{"formula": "TiSi2", "sg": "Cmcm", "case": "interstitial He, under 1 bar of He, if no compound forms", "xc": "r²SCAN", "remark": "not checked against measurements", "log10 of the solubility in He atoms per host atom (100 °C)": -63.3, "log10 of the solubility in He atoms per host atom (400 °C)": -38.3, "log10 of the solubility in He atoms per host atom (800 °C)": -26.6}
{"formula": "Cd-doped InSb (F-43m, 2.3×10²⁰ cm⁻³, 1.56% of In sites substituted)", "case": "periodic array of neutral dopants, at the undoped r2SCAN+rVV10 lattice, no spin-orbit coupling", "xc": "TASK on r2SCAN geometries", "remark": "the same calculation in HSE06 missed its lab check", "rise of the absorption edge [eV]": 0.264, "optical effective mass of the holes [m_e]": 0.358, "unscreened plasma energy [eV]": 0.931}
{"formula": "amorphous In-Ga-Zn oxide (In:Ga:Zn = 2:1:2)", "case": "O atom (bonded to 1 Ga and 3 Zn; 3.97 Å from the defect) at an O vacancy holding one H (charge +1; as H on metal; the missing O was bonded to 1 In and 3 Zn; nearest metals Zn at 1.9 Å, Zn at 2.3 Å, Zn at 2.5 Å, In at 2.8 Å and Zn at 3.8 Å)", "xc": "r²SCAN", "remark": "such values missed their lab check; a learned potential made the glass", "quadrupole coupling C_Q of ¹⁷O [MHz]": 1.66, "field-gradient asymmetry η": 0.64}
{"formula": "the first intermediate in the aqueous oxidation of the In-P bond of In(OH)2(H2O)-PH2 (a cluster model of InP) by H2O2", "case": "no further explicit waters, etchant at 1 mol/L, multistep oxidation; at this point: with the bond whole and no new group other than water on the metal", "xc": "B3LYP-D4/C-PCM", "In-P distance (bond to the leaving group) [Å]": 2.607}
{"formula": "Ru(10-10) with a terrace F coverage of 9.8 nm⁻²", "case": "etch step *RuO2 + *F → RuO2F(g) (the Ru is an adatom, and takes F from the terrace), 0.92 nm² cell", "xc": "r2SCAN+rVV10", "remark": "r2SCAN+rVV10's magnetism here may be an artefact; the open-shell product is less sure", "zero-point correction to the reaction energy (to the separated products) [eV]": -0.05}
{"formula": "Nb4N3", "sg": "I4/mmm", "case": "Zn migration by the vacancy mechanism, on Nb's site, paired with a vacancy of Nb", "xc": "RPBE on r2SCAN geometries", "remark": "the same calculation in r2SCAN missed its lab check", "activation energy of diffusion at a fixed vacancy concentration [eV]": 3.14}
{"formula": "reaction Co(Me-amd)2* → Co(CH3NC(CH2)NCH3)(Me-amd)* + H* on Si-terminated CoSi2(111) precovered with 5.4 CH3 per nm²", "case": "1.49 nm² cell, Me-amd: N,N'-dimethylacetamidinate", "xc": "RPBE//rev-vdW-DF2", "remark": "the surface itself rearranges; an adsorbed state may be short-lived; the reactant is unbound in this method, so this means little", "activation barrier from the adsorbed reactant [eV]": 1.59}
{"formula": "non-crystalline In-Ga oxide of metal composition In:Ga = 1:1", "case": "In atom (neighbours O at 2.09, 2.10, 2.14, 2.21 and 2.30 Å; nearest metal Ga at 3.13 Å; 2.06 Å from the defect) at an O vacancy (charge +1; the missing O was bonded to 1 In and 2 Ga; nearest metals Ga at 1.6 Å, In at 2.1 Å, Ga at 2.8 Å, In at 3.4 Å and Ga at 3.5 Å)", "xc": "LAK on r2SCAN geometries", "remark": "not checked against measurements; a learned potential made the glass; the isotropic part lacks core polarization", "isotropic ¹¹⁵In hyperfine coupling [MHz]": 758, "principal ¹¹⁵In hyperfine value (smallest in size) [MHz]": 714, "principal ¹¹⁵In hyperfine value (middle in size) [MHz]": 720, "principal ¹¹⁵In hyperfine value (largest in size) [MHz]": 840}
{"formula": "cleavage of the Si–N bond of the SiF2-NH unit of cyclic SiF2NH(SiH2NH), a cluster model of Si3N4, by F⁻ in aqueous solution", "case": "3 further explicit waters, etchant at 1 mol/L, associative path", "xc": "LC-ωPBE-D3(BJ)/SMD//B3LYP-D4", "remark": "this method missed its lab check", "Gibbs energy of the product complex relative to the separated reactants (25 °C) [kJ/mol]": -110.0}
{"formula": "the third transition state in the aqueous cleavage of the Ge-O bond of Ge(OH)-OGeOH (a cluster model of GeO) by acid hydrolysis with H3O⁺", "case": "3 further explicit waters, etchant at 1 mol/L, associative path; at this point: Ge-O forms", "xc": "B3LYP-D4/C-PCM", "Ge-O distance (bond to the leaving group) [Å]": 2.037, "magnitude of the imaginary frequency [cm-1]": 44, "Ge-O distance (forming bond) [Å]": 3.081, "angle between the forming bond and the bond to the leaving group [degrees]": 154}
{"formula": "monoclinic HfO2(001) on amorphous SiO2", "case": "added F atom (bonded to 1 Si at 1.57 Å; 1.5 Å into the amorphous SiO2 from the interface) at an O vacancy with added 2 F (charge 0; 0.1 Å into the amorphous SiO2 from the interface) in a stack", "xc": "HSE06 ΔSCF", "remark": "atoms' shifts narrowly missed their lab check; one small model of the interface; atoms move off their sites", "core-level F 1s binding energy (from the valence band maximum of monoclinic HfO2, calibrated to one measured line) [eV]": 683.26}
{"formula": "clean m-HfO2(001)", "case": "N atom (bonded to H and 2 C, and to Hf of the surface) of intact adsorbed HNMe2, coverage 0.95 per nm²", "xc": "r2SCAN ΔSCF on r2SCAN+rVV10 geometries", "remark": "not checked against measurements; the surface is metastable, as it has a lower form", "core-level N 1s binding-energy shift (relative to N bonded to H and 2 C in gaseous HNMe2) [eV]": 1.00, "initial-state part of the N 1s shift (relative to N bonded to H and 2 C in gaseous HNMe2) [eV]": 2.64, "final-state (screening) part of the N 1s shift (relative to N bonded to H and 2 C in gaseous HNMe2) [eV]": -1.64}
{"formula": "cluster of 2 Sb atoms on a single layer of 1T-PtSe2", "case": "lowest form found, unreacted with the surface", "xc": "rev-vdW-DF2", "remark": "the same calculation in r2SCAN+rVV10 missed its lab check; the intact adatom is only metastable", "binding energy per atom against isolated adatoms (positive if bound) [eV]": 1.11, "energy to detach one atom as an isolated adatom [eV]": 2.22}
{"formula": "amorphous In-Zn oxide (In:Zn = 2:1)", "case": "O atom (bonded to 4 In; 3.09 Å from the defect) at interstitial H (charge +1; as a hydroxyl; nearest metals In at 2.6 Å, In at 2.6 Å, In at 2.7 Å, Zn at 2.8 Å and Zn at 2.9 Å)", "xc": "LAK on r2SCAN geometries", "remark": "such values missed their lab check; a learned potential made the glass", "quadrupole coupling C_Q of ¹⁷O [MHz]": 2.56}
{"formula": "4H-carborundum", "case": "vacancy–Si defect pair (V_C–Si_C), on the quasi-cubic site of C and the quasi-cubic site of C, net spin 0 μB at charge +2 and 1 μB at charge +1", "xc": "HISS", "remark": "such barriers missed their lab check, and real ones can be far lower", "Marcus capture barrier (electron capture at charge +2) [eV]": 0.94, "classical capture barrier from the configuration-coordinate curves (hole capture at charge +1) [eV]": 0.42, "Marcus capture barrier (hole capture at charge +1) [eV]": 0.37}
{"formula": "TiN(111), with a full layer of O in the places of the next N, and H on one O in three", "case": "band of the O-H stretch of hydrogen-bonded OH bonded to three Ti (the higher in wavenumber of 2 such; one mode per cell) at the reacting site after the step O-H* + MoO2Cl2 → O-MoO2Cl* + HCl, 0.9 nm² cell", "xc": "rev-vdW-DF2", "remark": "such values missed their lab check in r2SCAN+rVV10; an idealized termination; the product may have lower forms", "harmonic wavenumber [cm-1]": 3346}